Simulation summary

monoclinic In2Ga2SSe3 (space group Pm, #6), point defect V_Ga^{×} (next to 1 Ga, 2 S and 1 Se), 32-atom simulation cell / r²SCAN+D3(BJ) / mean radial shift ⟨Δr⟩ of the defect's first neighbours (negative if inward): 0.139 Å / largest atomic shift in the host crystal: 0.914 Å
hexagonal CaPt3Al2 (space group P6/mmm, #191), point defect Ca_i^{×}, 36-atom simulation cell / BEEF-vdW / N(E) within ~0.4 eV of E_F: 0.297 states/eV per atom
tetragonal Rb2SiH5F (space group I4mm, #107) / revTPSS / hole effective mass (harmonic mean over directions): 1.815 m_0
orthorhombic LaNiGe2 (space group Pnma, #62), (0 1 0) surface plane, t_film = 10.5 Å / HSE06 / calculated VBM–CBM gap: 0.00 eV
orthorhombic LaPtNi4 (space group Cmmm, #65) / AM05 / N(E) within ~0.4 eV of E_F: 1.206 states/eV per atom / spin polarisation near the Fermi level: -19.40 % / largest single-site spin moment (m_max): 0.290 Bohr magnetons
trigonal Au3Cu5Sn8 (space group P3m1, #156), point defect V_Sn^{×} (site 6 of 8), 48 atoms per supercell, pure elements as reference / r2SCAN / formation energy: 1.15 eV
tetragonal Mg8Ga2SnPb (space group I4/mmm, #139) / r²SCAN+D3(BJ) / volume per atom: 23.7 A^3/atom
tetragonal BaGe3 (space group I4/mmm, #139), point defect La_Ba (12-fold site), 1-in-8 replacement / r²SCAN+SOC / N(E) within ~0.4 eV of E_F: 0.371 states/eV per atom
tetragonal Cs2AgCl7 (space group I4/mmm, #139) / HSE06 / unit cell dimension a: 7.820 Å / lattice constant c: 10.81 Å / crystallographic density D_x: 3.124 g/cm³ / mean NN distance: 2.610 Å / minimum interatomic distance: 2.266 Å
tetragonal Co4Pt3Pd2Ni (space group P4/mmm, #123) / MACE-MPA-0 (machine-learned potential) (remark: without LO-TO splitting) / highest Γ-point phonon frequency: 213 cm-1
orthorhombic Rb2TlBr3 (space group Immm, #71), (1 0 0) surface plane, t_film = 9.5 Å / HSE06 / surface energy per unit area: 0.16 J/m^2
Y3Pd2 (space group R-3), neutral H interstitial, 30-atom cell, Y-rich / HSE06 (remark: doubtful: it includes the strain energy of another functional's geometry) / formation energy: -0.85 eV